Sr2MgAg in P4/mmm, (110) surface plane, 8.3 Å film / r2SCAN / mean NN distance 3.360 Å / slab thickness between the outermost nuclei 5.645 Å / shortest interatomic distance 3.205 Å
Al6PAs5 in Cm, (010) surface plane, 12.0 Å film / PBEsol / CBM depth below vacuum 4.46 eV
TaNb2Ge2 in P4/mbm, (101) surface plane, 9.4 Å film / HSE06 / electronic density of states near the Fermi level (within about 0.2 eV) 0.381 states/eV per atom
ZrPd6Ga in P4/mmm, In_{Pd} (next to 2 Ga, 8 Pd and 2 Zr), 1 in 24 / r2SCAN / electronic density of states near the Fermi level (within about 0.4 eV) 0.189 states/eV per atom